Simulation summary

formula, space group, method, surface energy γ [J/m²]
HfCuSi2 (112) surface, "P4/nmm, tetragonal", r2SCAN+rVV10, 2.08